* Langmuir–Hinshelwood step TiF2* + H* → TiF* + HF* on the Al-terminated (110) face of γ-TiAl: RPBE//rev-vdW-DF2 (remark: may include the slab's own magnetism; the saddle is only one stage's, and another may be higher; DFT didn't follow the whole path) activation barrier from the separately adsorbed reactants 2.34 eV